compound; space group; case; theory; remark; result
rhombohedral ordered Sr0.5Ca0.5F2; #166; Sr monovacancy (VSr); r2SCAN with HSE06 band edges; further charges may be stable; emission FWHM at 300 K for electron capture in charge state -1 1.14 eV
monoclinic HgMg2Te3; #9; Mg monovacancy (VMg), site 4a at 0.0 0.25 0.5; r2SCAN+rVV10 with HSE06 band edges; further charges may be stable; emission FWHM at 300 K for electron capture in charge state -1 0.33 eV
orthorhombic ordered Sn0.875Ge0.125O2; #71; Ge monovacancy (VGe), in the growth that favours it most; r2SCAN with HSE06 band edges; -; "defect formation energy of the +4 charge state for EF at the valence band edge 6.05 eV; defect formation energy of the +3 charge state for EF at the valence band edge 6.22 eV; defect formation energy of the +1 charge state for EF at the valence band edge 7.42 eV; defect formation energy of the 0 charge state for EF at the valence band edge 8.67 eV; defect formation energy of the -1 charge state for EF at the valence band edge 10.77 eV; defect formation energy of the -3 charge state for EF at the valence band edge 14.54 eV"
Ba2MgMoO6; Fm-3m; La on Ba's site; r2SCAN with HSE06 band edges; "further charges may be stable; Its formation energy is below zero at every Fermi level, so either the crystal takes up this defect in bulk, or a competing phase that would limit it isn't listed"; "transition level ε(0/+) measured from the VBM 2.86 eV; transition level ε(0/+) measured down from the CBM 0.59 eV"
rutile HfO2; P42/mnm; O vacancy; r2SCAN with HSE06 band edges; further charges may be stable; "transition level ε(+/2+) measured from the VBM 3.21 eV; transition level ε(+/2+) measured down from the CBM 2.42 eV; transition level ε(0/+) measured from the VBM 3.99 eV; transition level ε(0/+) measured down from the CBM 1.64 eV"
δ-Sb2Te; -; -; r2SCAN+rVV10; -; electronic density of states N(EF) with SO coupling 0.04 per eV per atom
orthorhombic ordered Ga0.2Al0.8Sb; #44; Al on the Ga site (AlGa), in the growth that favours it most; r2SCAN+rVV10 with HSE06 band edges; -; defect formation energy of the 0 charge state for EF at the valence band edge -0.01 eV
cubic CaPb3 (100); #221; CaPb termination above 2 Pb and, on the other side, 2 Pb termination above CaPb; r²SCAN; -; "avg. surface energy γs 0.49 J/m^2; isotropic part of the mean tensile surface stress 0.9 N/m"
trigonal BaSn2SrZn2 (0001); #164; half a plane of Sr termination above ZnSn; r²SCAN; -; outward shift δz of outer Sr atoms with respect to mid-slab -0.45 Å
hexagonal AuPrSn (10-10); #194; half a plane of Pr termination above AuSn; r²SCAN; -; work function 2.32 eV
tetragonal La2MoO6; #142; La monovacancy (VLa); r2SCAN with HSE06 band edges; -; "transition level ε(2+/3+) measured from the VBM 0.49 eV; transition level ε(2+/3+) measured down from the CBM 3.51 eV; transition level ε(+/2+) measured from the VBM 1.18 eV; transition level ε(+/2+) measured down from the CBM 2.82 eV; transition level ε(0/+) measured from the VBM 1.42 eV; transition level ε(0/+) measured down from the CBM 2.58 eV"
monoclinic BaCuO6Se2 (010); #15; half a plane of O termination above half a plane of O and 2 O; r²SCAN; -; "energy separation of unfilled surface states below the conduction-band bottom 0.56 eV; direction-averaged surface stress (tensile positive) -0.4 N/m"
orthorhombic GaGd3O6; #36; -; r²SCAN; -; heat of formation -3.35 eV atom⁻¹
trigonal Cu2LiP2Yb (01-11); #164; half a plane of Li termination above Cu; r²SCAN; -; direction-averaged surface stress (tensile positive) 1.2 N/m
Dy2ZnS4; Pnma; F on S's site, site 4c at 0.07 0.25 0.74; HSE; 4f levels left out; "transition level ε(-/+) measured from the VBM 2.96 eV; transition level ε(-/+) measured down from the CBM 0.36 eV"
tetragonal Fe2Si2Zr (001); #139; half a plane of Zr termination above Si; r²SCAN; -; direction-averaged surface stress (tensile positive) 1.7 N/m